PBE run on TaNbAsP (space group Pc), (010)-oriented surface, 14.5-Å-thick slab finished: surface energy = 1.88 J/m2
LDA run on epsilon-Cu3Sn (space group Pmmn), (100) surface, 8.5 Å film (remark: doubtful: it includes the strain energy of another functional's geometry) finished: surface energy = 1.22 J/m2
ADP (force field) run on omega-Zr (space group P6/mmm), (0001) surface, 11.4 Å film finished: surface energy = 1.28 J/m2; vs experiment: Zr (α (hcp), P63/mmc): mean surface energy = 1.9 J/m²
PBE run on WMo3 (space group Cmmm), (010)-oriented surface, 8.9-Å-thick slab finished: surface energy = 2.94 J/m2
LAK run on rock-salt lithium iodide, (001)-oriented surface, 5.9-Å-thick slab (remark: doubtful: it includes the strain energy of another functional's geometry) finished: surface energy = 0.07 J/m2
BLYP run on zircon-type LuVO4 (space group I41/amd), (110) surface, 5.0 Å film (remark: doubtful: it includes the strain energy of another functional's geometry) finished: surface energy = 0.65 J/m2
PBE run on CrB-type nickel monoboride, (001)-oriented surface, 7.4-Å-thick slab (remark: doubtful: it includes the strain energy of another functional's geometry) finished: surface energy = 2.47 J/m2
r²SCAN run on scandium tantalate (space group C2/c), (010)-oriented surface, 10.8-Å-thick slab finished: surface energy = 1.19 J/m2
PET-OMat-S (machine-learned potential) run on silver copper sulfide (space group Cmcm), (100)-oriented surface, 3.9-Å-thick slab finished: surface energy = 0.18 J/m2
MACE-MPA-0 (machine-learned potential) run on Ni2GeSi (space group Pmc2_1), (010)-oriented surface, 5.6-Å-thick slab finished: surface energy = 1.85 J/m2
RPBE run on WMo (space group Cmmm), (010)-oriented surface, 4.4-Å-thick slab (remark: doubtful: it includes the strain energy of another functional's geometry) finished: surface energy = 2.76 J/m2
MACE-MPA-0 (machine-learned potential) run on KCdSb (space group P4/nmm), (100)-oriented surface, 19.2-Å-thick slab finished: surface energy = 0.37 J/m2